First-principles data

crystal & space group & system & method & remark & result \\
\hline
tetragonal AlAu$_{2}$Mn & P4/mmm & - & PBEsol & not the ground state & density of states within about 0.4 eV of the Fermi level 0.581 states/eV per atom; spin polarisation near the Fermi level -38.51 %; largest spin moment on one atom 3.727 μB \\
hexagonal Ti$_{5}$Ge$_{3}$ & P6$_{3}$/mcm & Au$_{Ti}$ (15-fold site), 1 in 20 & r2SCAN & - & density of states within about 0.4 eV of the Fermi level 0.667 states/eV per atom \\
rhombohedral Pd$_{3}$IrAs$_{8}$ & R$\bar{3}$ & Si$_{As}$ (next to 1 As and 3 Pd), 1 in 16 & HSE06 & - & density of states within about 0.4 eV of the Fermi level 0.277 states/eV per atom \\
alpha-VSr$_{2}$O$_{4}$ & I4/mmm & - & r2SCAN & - & density of states within about 0.4 eV of the Fermi level 0.267 states/eV per atom; spin polarisation near the Fermi level 95.85 %; largest spin moment on one atom 0.998 μB \\
RhAu8 & I4/mmm & - & r2SCAN & - & density of states within about 0.4 eV of the Fermi level 0.538 states/eV per atom \\
orthorhombic Sc$_{4}$SeS$_{3}$ & Cmmm & - & r2SCAN & - & density of states within about 0.4 eV of the Fermi level 0.480 states/eV per atom \\
TiNbSi2As2 & P4mm & - & vdW-DF2 & - & density of states within about 0.4 eV of the Fermi level 0.316 states/eV per atom \\
Hf4O & Pm-3m & neutral O interstitial, 40-atom cell & vdW-DF3-opt1 & - & density of states within about 0.4 eV of the Fermi level 0.710 states/eV per atom \\
rhombohedral GaIrCaBa & R3m & - & HSE06 & - & density of states within about 0.4 eV of the Fermi level 0.672 states/eV per atom \\
Ba2AuSi & R3m & neutral Au vacancy, 28-atom cell & HSE06 & - & density of states within about 0.4 eV of the Fermi level 0.551 states/eV per atom \\
orthorhombic GaInSb$_{2}$ & C222 & - & MS-PBEl & - & density of states within about 0.4 eV of the Fermi level 0.424 states/eV per atom \\
monoclinic IrCaB & C2/m & Hf$_{Ca}$, 1 in 12 & r2SCAN & - & density of states within about 0.4 eV of the Fermi level 0.336 states/eV per atom \\
hexagonal NbTiCN & P$\bar{6}$m2 & P$_{C}$ (next to 5 Nb), 8.33% P & HSE06 & - & density of states within about 0.4 eV of the Fermi level 0.395 states/eV per atom \\
CuGa4 & P3121 & - & LDA & - & density of states within about 0.4 eV of the Fermi level 0.339 states/eV per atom \\
KFeF3 & Pm-3m & O substituting for F, 4.17% O & r²SCAN+rVV10 & - & density of states within about 0.4 eV of the Fermi level 0.232 states/eV per atom; spin polarisation near the Fermi level -99.99 %; net spin moment of the cell 33 μB; largest spin moment on one atom 3.671 μB \\
monoclinic SiC & Cm & P$_{Si}$ (site 7 of 7), 14.3% P & r²SCAN+rVV10 & - & density of states within about 0.4 eV of the Fermi level 0.075 states/eV per atom \\
trigonal Cu$_{2}$Ni & P$\bar{3}$m1 & Cu$_{Ni}^{0}$, 27-atom cell & r2SCAN & - & density of states within about 0.4 eV of the Fermi level 0.585 states/eV per atom; spin polarisation near the Fermi level -31.32 %; largest spin moment on one atom 0.398 μB \\
tetragonal CuO & P4$_{2}$/mmc & Ge$_{O}$, 25% Ge & r2SCAN & - & density of states within about 0.4 eV of the Fermi level 0.127 states/eV per atom \\
hexagonal Sn$_{3}$Zr$_{5}$ & P6$_{3}$/mcm & Sb$_{Sn}$, 1 in 12 & r²SCAN+SOC & - & density of states within about 0.4 eV of the Fermi level 0.604 states/eV per atom \\
RuB2 & Pmmn & Be substituting for Ru, 1 in 8 & HSE06 & - & density of states within about 0.4 eV of the Fermi level 0.142 states/eV per atom \\
triclinic VSb$_{2}$Se$_{4}$ & P$\bar{1}$ & Ti$_{V}$ (site 1 of 2), 1 in 4 & r²SCAN+rVV10 & - & density of states within about 0.4 eV of the Fermi level 0.264 states/eV per atom; spin polarisation near the Fermi level 67.63 %; net spin moment of the cell 11 μB; largest spin moment on one atom 2.586 μB \\
NiAgCu4Al2 & R3m & - & r2SCAN & - & density of states within about 0.4 eV of the Fermi level 0.287 states/eV per atom \\
trigonal Mo$_{3}$NbSSe$_{7}$ & P3m1 & - & r²SCAN+rVV10 & - & density of states within about 0.4 eV of the Fermi level 0.208 states/eV per atom \\
hexagonal Zn$_{3}$Mg$_{5}$ & P6$_{3}$/mcm & - & TM & - & density of states within about 0.4 eV of the Fermi level 0.356 states/eV per atom \\
rhombohedral La$_{2}$Ca$_{3}$ & R$\bar{3}$m & La$_{Ca}^{0}$ (next to 12 Ca), 35-atom cell & PBEsol & - & density of states within about 0.4 eV of the Fermi level 1.451 states/eV per atom \\
cubic Y$_{3}$LaPo$_{4}$ & Pm$\bar{3}$m & - & PBEsol & - & density of states within about 0.4 eV of the Fermi level 0.718 states/eV per atom \\
rhombohedral Ag$_{2}$SrLi$_{2}$P$_{2}$ & R$\bar{3}$m & Sn$_{P}$, 1 in 8 & HSE06 & - & density of states within about 0.4 eV of the Fermi level 0.101 states/eV per atom \\
hexagonal Fe$_{3}$C & P6$_{3}$22 & Vac$_{C}^{0}$, 24-atom cell & HSE06 & - & density of states within about 0.4 eV of the Fermi level 0.355 states/eV per atom; spin polarisation near the Fermi level -45.99 %; net spin moment of the cell 50.07 μB; largest spin moment on one atom 3.104 μB \\
orthorhombic Ta$_{2}$HfC$_{2}$ & Immm & C$_{i}^{0}$, 35-atom cell & HSE06 & - & density of states within about 0.4 eV of the Fermi level 0.259 states/eV per atom \\
D022 NbAl3 & I4/mmm & Hg substituting for Al (site 2 of 2), 1 in 27 & HSE06 & - & density of states within about 0.4 eV of the Fermi level 0.179 states/eV per atom \\
orthorhombic ScSe$_{5}$ & Cmcm & - & LDA & doubtful & density of states within about 0.4 eV of the Fermi level 0.409 states/eV per atom \\
tetragonal Zn$_{3}$AgPt$_{12}$ & P4/mmm & Ag$_{Pt}^{0}$ (site 3 of 5), 32-atom cell & N12 & - & density of states within about 0.4 eV of the Fermi level 0.777 states/eV per atom \\